With PBEsol, we obtain for AsAuEu in P63/mmc an a-axis lattice constant of 4.417 Å and a c lattice constant of 7.997 Å. Experimentally, it has a = 4.445, c = 8.285 Å (Ni2In type, powder, X-ray diffraction).
With HSE06, we obtain for Te at the Br position in a sheet of BrCaO (1 in 8) an a-axis lattice constant of 4.454 Å, a cell length b of 6.355 Å, a thickness between the outermost atoms of 6.590 Å, a ⟨d_NN⟩ (dopant site, 3-fold coordination) of 3.198 Å and a relative variation of the area per atom of 0.010 %.
With r2SCAN, we obtain for Mg3Rh4Ti in P4/mmm an a-axis lattice constant of 4.345 Å, a c lattice constant of 6.179 Å, a crystal density of 7.579 g/cc, a mean NN distance of 2.653 Å and a mean Rh–neighbor distance (14 nearest neighbors) of 2.843 Å.
Calculations on Ti at the Y position (site 1 of 2) in N7Sc4Y3 in R-3m (1 in 9) with r2SCAN yield an a-axis lattice constant of 3.282 Å, a c lattice constant of 56.21 Å, a ⟨d_NN⟩ (dopant site, 6-fold coordination) of 2.202 Å and a relative change in volume per atom of -2.201 %.
With r2SCAN, we obtain for In3Ni in P42/mnm an a-axis lattice constant of 6.824 Å and a c lattice constant of 7.255 Å.
With PBEsol, we obtain for Cu2MgZn6 in C2/m an a-axis lattice constant of 8.073 Å, a cell length b of 3.919 Å, a c lattice constant of 8.030 Å, a crystal density of 7.306 g/cc, a mean NN distance of 2.564 Å and a ∠(a, c) of the conventional cell of 103.4 °.
Calculations on Ca2O3Sc in Immm with r2SCAN yield an a-axis lattice constant of 3.272 Å, a cell length b of 4.665 Å, a c lattice constant of 9.931 Å, a crystal density of 3.793 g/cc, a mean NN distance of 2.280 Å and a minimum distance between any two atoms of 2.225 Å.
Calculations on Au7CuIn2Sb2 in Fmmm with PBEsol yield an a-axis lattice constant of 5.531 Å, a cell length b of 5.596 Å and a c lattice constant of 33.22 Å.
Calculations on BaMg2MnSe4 in Cmcm with r2SCAN yield an a-axis lattice constant of 4.124 Å, a cell length b of 13.86 Å and a c lattice constant of 13.90 Å.
With HSE06, we obtain for AuC2K in P42/mmc an a-axis lattice constant of 5.164 Å, a c lattice constant of 7.819 Å, a crystal density of 4.143 g/cc, a mean NN distance of 1.933 Å and a mean Au–neighbor distance (2 nearest neighbors) of 1.965 Å.
With r2SCAN, we obtain for Mg at the Ti position (site 1 of 2) in AlC2CrTi4 in P-6m2 (25% Mg) an a-axis lattice constant of 3.084 Å, a c lattice constant of 14.03 Å, a ⟨d_NN⟩ (dopant site, 3-fold coordination) of 2.281 Å and a relative change in volume per atom of 5.703 %.
With r2SCAN, we obtain for CuRh3 in I4/mmm an a-axis lattice constant of 3.745 Å and a c lattice constant of 7.551 Å.
With PBEsol, we obtain for In substituting for Sn in U2Ir2Sn in P4/mbm (16.7% In) an a-axis lattice constant of 7.582 Å, a c lattice constant of 3.485 Å, a ⟨d_NN⟩ (dopant site, 14-fold coordination) of 3.231 Å and a relative change in volume per atom of -0.062 %.
Calculations on Mg at the Ti position (8-fold site) in NiSb3Ti5 in P63/mcm (1 in 20) with r2SCAN yield an a-axis lattice constant of 8.156 Å, a c lattice constant of 5.467 Å, a ⟨d_NN⟩ (dopant site, 8-fold coordination) of 2.878 Å and a relative change in volume per atom of 0.890 %.
Calculations on a slab cut parallel to the (110) plane of BaCaZn (about 11 Å thick) with PBEsol yield an a-axis lattice constant of 5.463 Å, a cell length b of 13.84 Å, a mean NN distance of 3.161 Å and a thickness between the outermost atoms of 8.908 Å.
Calculations on Sb at the Te position (site 1 of 3) in CdSe2Te3Zn4 in Cm (8.33% Sb) with r2SCAN yield an a-axis lattice constant of 22.12 Å, a cell length b of 4.240 Å, a c lattice constant of 6.052 Å, a ⟨d_NN⟩ (dopant site, 4-fold coordination) of 2.578 Å and a relative change in volume per atom of -0.210 %.